Simulation summary

A substitutional Zn impurity at the Ga site in monoclinic Ga2Cu2S3Te (C2) (1/8 substitution) was studied in GGA-PBEsol, where its ΔE_sub equals 0.21 eV.
A substitutional O impurity at the N site (next to 3 Nb and 3 V) in hexagonal V2Nb3N5 (P-6m2) (1/20 substitution) was studied in r²SCAN, where its ΔE_sub equals -1.53 eV.
Within HSE, a substitutional Hf impurity at the Ti site in cubic V3Ti (Fm-3m) (1/8 substitution) is found to have a ΔE_sub of 0.54 eV.
Within PET-OMat-S (machine-learned potential), a substitutional Ba impurity at the Sr site (4-fold site) in tetragonal Mg2Sr3 (P4/mbm) (1/18 substitution) is found to have a ΔE_sub of 0.07 eV.